With r2SCAN+rVV10, we obtain for the 4H-SiC(0001) slab whose top Si atoms each carry one H, after adsorbing 12.2 H per nm² (surface area of 0.98 nm² per cell) (remark: a rebuilt layer, which a real surface needn't reach; on the hexagonally stacked one of this polytype's two terraces) a mean net atomic charge (Bader) after modification, surface C with 1 added H neighbors of -2.19 e, an initial mean bond distance to back-bonded Si neighbors, intact bonds, for surface C that takes up 1 added H of 1.883 Å and a mean d(C–Si) of intact back bonds, post-modification, surface C with 1 added H of 1.871 Å.